MACE-MPA-0 (machine-learned potential) gives a lead-for-silicon substitution (Pb_Si) in wadsleyite (Mg₂SiO₄) (1/8 substitution) a substitution energy of 6.18 eV.
r²SCAN+rVV10 gives Zn substituting for Cu (next to 8 Al and 4 Cu) in AgCu2Al4 (I4mm) (1 in 10) a DOS within ~0.4 eV of E_F of 0.326 states/eV per atom.